Calculated properties

[r²SCAN] 4H-SiC, Ti_{Si}-C_{i} complex, 4H phase, q = -2, Si and C lattice sites with 4 Si–C distances of 1.88–1.89 Å and 4 C–Si distances of 1.88–1.90 Å, respectively (remark: such values missed their lab check; the frozen core may make Si's shifts 10 to 20% too large): initial-state Si 2p core-level shift ΔE_B with respect to the perfect crystal for the atom at 2.3 Å from the defect centre = -1.13 eV, initial-state Si 2p core-level shift ΔE_B with respect to the perfect crystal for the atom at 2.4 Å from the defect centre = -1.45 eV, initial-state Si 2p core-level binding energy shift relative to pristine bulk for an atom 2.9 Å from the defect center (3rd highest value among 3 inequivalent site types at that distance) = -1.45 eV, silicon 2p initial-state chemical shift in binding energy, referenced to the perfect lattice, for the atom with the 2nd highest value among 3 distinct kinds lying 2.9 Å from the centre of the defect = -0.91 eV, initial-state Si 2p BE shift vs. pristine bulk (one atom at 2.9 Å from the defect center, highest-valued of 3 distinct environments there) = -0.81 eV, initial-state Si 2p core-level shift ΔE_B with respect to the perfect crystal for the atom at 3.6 Å from the defect centre = -0.68 eV
[r²SCAN] zinc-blende Si0.5Ge0.5, point defect Nb_{Si}, chemically ordered alloy, defect charge +1 (remark: such values missed their lab check; one k-point can split like atoms by about 0.3 eV; the frozen core may make Si's shifts 10 to 20% too large): mean initial-state Si 2p binding energy shift of 3 atoms at 3.2 Å from the defect centre, relative to the pristine crystal = 0.40 eV, mean initial-state Si 2p binding energy shift of 5 atoms at 4.1 Å from the defect centre, relative to the pristine crystal = 0.25 eV
[r²SCAN] diamond cubic Si in Fd-3m, Pt_{Si}-S_{Si} complex, charge state -2 (remark: such values missed their lab check; one k-point can split like atoms by about 0.3 eV; the frozen core may make Si's shifts 10 to 20% too large): initial-state Si 2p core-level shift ΔE_B with respect to the perfect crystal for the atom at 1.7 Å from the defect centre = -0.37 eV, mean initial-state Si 2p binding energy shift of 2 atoms at 2.2 Å from the defect centre, relative to the pristine crystal = -0.33 eV, initial-state Si 2p BE shift vs. pristine bulk (one atom at 3.5 Å from the defect center, lower-valued of 2 distinct environments there) = -0.70 eV, initial-state ΔE_B(Si 2p) w.r.t. perfect crystal (one atom at r = 3.5 Å from defect center, higher-valued of 2 site types at this r) = -0.35 eV, initial-state Si 2p BE shift vs. pristine bulk (one atom at 3.6 Å from the defect center, lower-valued of 2 distinct environments there) = -0.68 eV, initial-state ΔE_B(Si 2p) w.r.t. perfect crystal (one atom at r = 3.6 Å from defect center, higher-valued of 2 site types at this r) = -0.33 eV